Calculations on an O atom (neighbours Ga at 1.82 Å (which has 4 O), Ga at 1.87 Å (4 O), Zn at 2.05 Å (4 O); 3.23 Å from the defect) at an O vacancy holding one H (charge +1; as H on metal; the missing O was bonded to 1 In and 2 Ga; nearest metals Ga at 1.8 Å, In at 2.3 Å, Ga at 2.7 Å, In at 3.6 Å and In at 3.6 Å) in amorphous phase of In-Ga-Zn-O with 4:1:1 cation stoichiometry with LAK ΔSCF on r²SCAN geometries (remark: not checked against measurements; a learned potential made the glass; without the cell's charged background, about 0.2 eV higher per unit of positive charge) yield a XPS chemical shift ΔE_b of the O 1s level relative to its mean in the defect-free film of 0.82 eV.

With PBEsol ΔSCF on r²SCAN+rVV10 geometries, we obtain for an O atom (bonded to C, and to Ir of the surface) of intact adsorbed EtCOOH on clean (111) surface of iridium (adsorbed at an areal density of 0.98/nm²) (remark: not checked against measurements) a core-level O 1s binding-energy shift (relative to O bonded to C in gaseous EtCOOH, after adding the adsorbate-free surface's work function) of -0.34 eV.

Calculations on the vacancy–Zr complex (V_O–Zr_Si) in low quartz (silica) (charge +2, atom: O with 3 Si at 1.77 to 1.84 Å, 1.8 Å from the defect) with HSE06 ΔSCF on r²SCAN geometries (remark: such values missed their lab check; an unsure alignment) yield an O 1s binding energy shift with respect to the pristine bulk of 3.46 eV.

Calculations on an O atom (neighbours Ga at 1.84 Å (which has 4 O), Ga at 1.89 Å (4 O), Ga at 2.01 Å (6 O)) in non-crystalline Ga2O3 (pristine structure from quench run 3) with LAK ΔSCF on r²SCAN geometries (remark: not checked against measurements; a learned potential made the glass) yield a XPS chemical shift ΔE_b of the O 1s level relative to its mean in the defect-free film of -0.55 eV.

With LAK ΔSCF on r²SCAN geometries, we obtain for an O atom (neighbours Ga at 1.90 Å (which has 3 O), Zn at 1.94 Å (4 O), In at 2.13 Å (5 O); 1.94 Å from the defect) at an O vacancy (charge 0; the missing O was bonded to 2 In, 1 Ga and 1 Zn; nearest metals Ga at 1.6 Å, In at 1.7 Å, Zn at 2.1 Å, In at 2.5 Å and In at 3.5 Å) in amorphous In-Ga-Zn oxide (In:Ga:Zn = 2:3:1) (remark: not checked against measurements; a learned potential made the glass) a XPS chemical shift ΔE_b of the O 1s level relative to its mean in the defect-free film of -0.39 eV.

With HSE06 ΔSCF on r²SCAN geometries, we obtain for an O atom (of a hydroxyl; neighbours Ga at 2.03 Å (which has 6 O), In at 2.29 Å (6 O), In at 2.32 Å (4 O); H at 0.966 Å; 0.97 Å from the defect) at interstitial H (charge -1; as a hydroxyl; nearest metals In at 2.6 Å, Ga at 2.6 Å, In at 2.8 Å, In at 2.8 Å and In at 3.1 Å) in non-crystalline In-Ga oxide of metal composition In:Ga = 3:1 (remark: a learned potential made the glass; it may ionize in a larger cell; metals trap two of the electrons, and in HSE06 such forms are almost never as stable as charge +1; includes a lasting rearrangement of the glass; without the cell's charged background, about 0.2 eV higher per unit of positive charge) a XPS chemical shift ΔE_b of the O 1s level relative to its mean in the defect-free film of 1.12 eV.

Calculations on an O atom (bonded to 3 Hf at 2.02 to 2.09 Å; 2.9 Å from the defect's centre; 3.2 Å into the monoclinic HfO2 from the interface) at an O vacancy with added 2 H (charge -2; 1.2 Å into the monoclinic HfO2 from the interface) in a stack of HfO2 (monoclinic, (001) orientation) on SiO2 (amorphous) with HSE06 ΔSCF (remark: atoms' shifts narrowly missed their lab check; one small model of the interface) yield a ΔBE of O 1s (reference: mean line inside monoclinic HfO2, defect absent) of -0.51 eV.

With HSE06 ΔSCF on r²SCAN+rVV10 geometries, we obtain for an O atom (in CHO2; bonded to C, and to Al of the surface) of reacted HCOOH (split into CHO2 (on Al) and H (on O)) on amorphous Al2O3 with 7.2 OH per nm² (coverage 0.90 per nm²) (remark: not checked against measurements; one small patch, and a learned potential made the glass; the surface is metastable, as it has a lower form; other products may be lower) a chemical shift ΔE_b of the oxygen 1s binding energy relative to oxygen bonded to carbon in HCOOH vapour of -1.13 eV.

Calculations on an O atom (bonded to 3 Hf at 2.12 to 2.42 Å and 1 Ti at 2.14 Å; 2.5 Å from the defect's centre; 2.2 Å into the amorphous HfO2 from the electrode's outer plane) at an O vacancy (4.3 Å into the amorphous HfO2 from the electrode's outer plane) in a stack of amorphous HfO2 layer between (001)-oriented TiN electrodes with r²SCAN ΔSCF (remark: atoms' shifts narrowly missed their lab check; one small model of the interface; the stack has a lower, rebuilt form) yield an O 1s BE shift vs. the same atom without the defect of 0.02 eV.

Calculations on an O atom (bonded to 2 Si at 1.62 to 1.63 Å with an angle of 126°; 4.2 Å into the amorphous SiO2 from the electrode's outer plane) in a stack of amorphous SiO2 sandwiched between Mo(110) electrodes with 1.8 additional O atoms/nm² with LAK ΔSCF on r²SCAN geometries (remark: atoms' shifts narrowly missed their lab check; one small model of the interface; the stack has a lower, rebuilt form; the shift's zero is unsure by a few tenths of an eV) yield an oxygen 1s binding energy minus its average over the amorphous SiO2 region 3 to 5.5 Å away from the metal of 0.07 eV.

Calculations on an O atom (bonded to H and O; accepting an H bond from O, donating an H bond to O) of intact adsorbed H2O2 on amorphous HfO2 with 6.7 OH groups/nm² (adsorbed at an areal density of 0.84/nm²) with HSE06 ΔSCF on r²SCAN+rVV10 geometries (remark: not checked against measurements; one small patch, and a learned potential made the glass; less sure, as electrons probably drifted into a level that the hole pulls down) yield an O 1s core-level shift with respect to O bound to H and another O in gaseous H2O2 of -2.82 eV.

With LAK ΔSCF on r²SCAN geometries, we obtain for an O atom (neighbours Ga at 1.82 Å (which has 4 O), In at 2.02 Å (5 O), Zn at 2.05 Å (4 O); 2.55 Å from the defect) at interstitial H (charge -1; as H on metal; nearest metals Zn at 1.7 Å, In at 2.0 Å, Zn at 2.1 Å, Ga at 2.7 Å and Ga at 3.4 Å) in amorphous InGaZnO4 cooled from the melt at 270 K/ps (remark: not checked against measurements; a learned potential made the glass; usually not the lowest form at this charge; without the cell's charged background, about 0.2 eV higher per unit of positive charge) a XPS chemical shift ΔE_b of the O 1s level relative to its mean in the defect-free film of -0.08 eV.

With HSE06 ΔSCF on r²SCAN geometries, we obtain for N on O's site next to O on N's site in Si2N2O (Cmc21) (charge -2, atom: O with 3 Si at 1.76 to 2.27 Å, part of the defect) (remark: such values missed their lab check) an O 1s binding energy shift with respect to the pristine bulk of -3.94 eV.

With r²SCAN ΔSCF, we obtain for the vacancy–C complex (V_O–C_O) in ordered Hf0.5Zr0.5O2 (Pc) (polar orthorhombic phase, Hf and Zr in alternate (001) planes, charge +2, on the O site with 2 Hf at 2.04 to 2.14 Å and 1 Zr at 2.17 Å and the O site with 2 Zr at 2.03 to 2.16 Å and 1 Hf at 2.13 Å, atom: O with 1 C at 1.57 Å, 1 Hf at 2.13 Å and 2 Zr at 2.14 to 2.21 Å, 1.6 Å from the defect) (remark: such values missed their lab check) an O 1s core-level shift relative to the same site in the perfect crystal of 1.76 eV, an O 1s core-level shift with respect to the site-averaged pristine bulk value of 1.54 eV, an initial-state term of ΔE_B(O 1s) (defective minus perfect crystal, same site) of 1.86 eV and a screening contribution to the O 1s binding-energy shift with respect to the corresponding site in the pristine crystal of -0.10 eV.

Calculations on an O atom (bonded to 3 Al at 1.79 to 1.82 Å; 4.4 Å from the defect's centre; 0.8 Å into the amorphous Al2O3 from the interface) at an O vacancy (charge 0; 5.1 Å into the amorphous Al2O3 from the interface) in a stack of amorphous Al2O3 on amorphous InGaZnO4 with r²SCAN ΔSCF on HSE06 geometries (remark: atoms' shifts narrowly missed their lab check; one small model of the interface) yield an O 1s BE shift vs. the same atom without the defect of -0.14 eV.

With LAK ΔSCF on r²SCAN geometries, we obtain for an O atom (bonded to 1 Hf at 2.10 Å and 2 Zr at 2.12 to 2.17 Å; 3.9 Å into the orthorhombic Hf0.5Zr0.5O2 from the electrode's outer plane that the polarization points away from) in a stack of orthorhombic-phase Hf0.5Zr0.5O2 layer contacted on both sides by tungsten (001) (remark: atoms' shifts narrowly missed their lab check; one small model of the interface; the shift's zero is unsure by a few tenths of an eV) an O 1s core-level shift (CLS) from the BE averaged over sites in orthorhombic Hf0.5Zr0.5O2 between 3 and 5.5 Å from the metal of -0.52 eV.

Calculations on an O atom (of a hydroxyl; neighbours Zn at 1.95 Å (which has 3 O), Zn at 1.98 Å (4 O), Zn at 2.26 Å (5 O); H at 0.975 Å; 0.98 Å from the defect) at an O vacancy holding two H (charge +2; as one H on metal and a hydroxyl; the missing O was bonded to 2 Ga and 1 Zn; nearest metals Ga at 1.7 Å, Ga at 2.1 Å, Zn at 2.2 Å, Zn at 3.3 Å and Zn at 3.5 Å) in amorphous Ga-Zn oxide (Ga:Zn = 1:1) with HSE06 ΔSCF on r²SCAN geometries (remark: a learned potential made the glass; without the cell's charged background, about 0.2 eV higher per unit of positive charge) yield a XPS chemical shift ΔE_b of the O 1s level relative to its mean in the defect-free film of 1.28 eV.

With HSE06 ΔSCF on r²SCAN geometries, we obtain for an O atom (of a hydroxyl; neighbours Ga at 1.97 Å (which has 5 O), Zn at 2.10 Å (4 O), Zn at 2.21 Å (4 O); H at 0.971 Å; 0.97 Å from the defect) at interstitial H (charge +1; as a hydroxyl; nearest metals Ga at 2.3 Å, Zn at 2.4 Å, Zn at 2.5 Å, Zn at 2.6 Å and In at 3.1 Å) in amorphous phase of In-Ga-Zn-O with 1:1:2 cation stoichiometry (remark: a learned potential made the glass; without the cell's charged background, about 0.2 eV higher per unit of positive charge) a XPS chemical shift ΔE_b of the O 1s level relative to its mean in the defect-free film of 2.16 eV.

With LAK ΔSCF on r²SCAN geometries, we obtain for an O atom (neighbours Zn at 1.91 Å (which has 3 O), Zn at 1.94 Å (3 O), Zn at 1.95 Å (5 O), Zn at 1.95 Å (4 O); 2.49 Å from the defect) at an O vacancy holding one H (charge -1; as H on metal; the missing O was bonded to 4 Zn; nearest metals Zn at 1.4 Å, Zn at 1.6 Å, Zn at 1.8 Å, Zn at 2.2 Å and Zn at 3.6 Å) in non-crystalline Ga-Zn oxide of metal composition Ga:Zn = 1:5 (remark: not checked against measurements; a learned potential made the glass; metals trap two of the electrons, and in HSE06 such forms are almost never as stable as charge +1; without the cell's charged background, about 0.2 eV higher per unit of positive charge) a XPS chemical shift ΔE_b of the O 1s level relative to its mean in the defect-free film of -0.34 eV.

With LAK ΔSCF on r²SCAN geometries, we obtain for an O atom (of a hydroxyl; neighbours Ga at 1.94 Å (which has 5 O), In at 2.26 Å (7 O); H at 0.975 Å; 0.97 Å from the defect) at interstitial H (charge -1; as a hydroxyl; nearest metals Ga at 2.4 Å, In at 2.6 Å, Zn at 2.7 Å, In at 2.7 Å and In at 2.9 Å) in amorphous phase of In-Ga-Zn-O with 3:1:2 cation stoichiometry (remark: a learned potential made the glass; metals trap two of the electrons, and in HSE06 such forms are almost never as stable as charge +1; includes a lasting rearrangement of the glass; without the cell's charged background, about 0.2 eV higher per unit of positive charge) a XPS chemical shift ΔE_b of the O 1s level relative to its mean in the defect-free film of 1.57 eV.

With r²SCAN ΔSCF on r²SCAN+rVV10 geometries, we obtain for an O atom (in C5MoO5; bonded to C; O-C 1.16 Å; one of 3 alike) of the adsorbed product of the step Mo(CO)6 → Mo(CO)5* + CO* on clean (111) surface of platinum (adsorbed at an areal density of 0.94/nm²) (remark: not checked against measurements; the program warned about the relaxation's electronic state; the product may have lower forms) a chemical shift ΔE_b of the O 1s photoelectron line against C-bonded O in Mo hexacarbonyl vapour, on adding the substrate's work function before adsorption of -3.03 eV, an initial-state part of the O 1s shift (relative to O bonded to C in gaseous hexacarbonylmolybdenum, after adding the adsorbate-free surface's work function) of -0.51 eV and a final-state (screening) part of the O 1s shift (relative to O bonded to C in gaseous hexacarbonylmolybdenum, after adding the adsorbate-free surface's work function) of -2.52 eV.

Calculations on an O atom (neighbours Zn at 1.93 Å (which has 4 O), Zn at 1.98 Å (4 O), Zn at 2.00 Å (4 O), In at 2.11 Å (5 O); 2.29 Å from the defect) at an O vacancy (charge +2; the missing O was bonded to 1 Ga and 3 Zn; nearest metals Ga at 1.8 Å, Zn at 2.0 Å, Zn at 2.2 Å, Zn at 2.7 Å and In at 3.6 Å) in amorphous phase of In-Ga-Zn-O with 2:1:2 cation stoichiometry with LAK ΔSCF on r²SCAN geometries (remark: not checked against measurements; a learned potential made the glass; without the cell's charged background, about 0.2 eV higher per unit of positive charge) yield a XPS chemical shift ΔE_b of the O 1s level relative to its mean in the defect-free film of 0.33 eV.

Calculations on an O atom (bonded to 1 Ti at 1.96 Å and 2 Hf at 2.00 to 2.13 Å; 2.7 Å from the defect's centre; 1.9 Å into the amorphous HfO2 from the electrode's outer plane) at interstitial F (1.8 Å into the amorphous HfO2 from the electrode's outer plane) in a stack of amorphous HfO2/amorphous SiO2 stack sandwiched between TiN(001) electrodes with 1.7 additional oxygen atoms/nm² with PBEsol ΔSCF on r²SCAN geometries (remark: atoms' shifts narrowly missed their lab check; one small model of the interface; includes a wider rearrangement of the stack) yield an O 1s BE shift vs. the same atom without the defect of -0.34 eV, an initial-state component of the O 1s CLS vs. the same atom in the defect-free cell of -0.31 eV and a final-state relaxation contribution to the O 1s BE shift vs. the same atom with no defect of -0.03 eV.

Calculations on an O atom (bonded to 1 Si at 1.63 Å and 1 Ti at 1.89 Å with an angle of 103°; 3.0 Å from the defect's centre; 2.1 Å into the amorphous SiO2 from the electrode's outer plane) at C on O's site (2.7 Å into the amorphous SiO2 from the electrode's outer plane) in a stack of amorphous SiO2 between TiN(001) electrodes with 1.7 more O per nm² with r²SCAN ΔSCF (remark: atoms' shifts narrowly missed their lab check; one small model of the interface; atoms move off their sites; the shift's zero is unsure by a few tenths of an eV) yield an O 1s XPS peak shift toward higher binding energy relative to the mean line of defect-free a-SiO2 at 3–5.5 Å from the metal of -2.36 eV.